Within r2SCAN+rVV10, a top Si atom (originally bonded to 3 O and 1 F) carrying 1 Cl (the surface has 1 F fewer) on a-SiO2 surface, F surface density 4.1 nm⁻² (1.45 nm² surface cell) (remark: one patch of a glass that a learned potential made) is found to have an atoms-in-molecules (AIM) Bader charge of Si of 3.30 e, a displacement of the Si atom toward the vacuum of 0.01 Å, a shortest Si-surface bond distance, d_min of 1.61 Å and a number of surface bonds retained by the Si atom of 3.
The reaction Si (adatom) + Al (top layer) → Si (top layer) + Al (adatom) (incorporation of an adatom) on bare AlN(11-20) surface (1.07 nm² surface cell) was studied in r2SCAN+rVV10 (remark: includes a rearrangement of the surface), where its Bader charge of the Si atom (in the top layer) equals 1.80 e.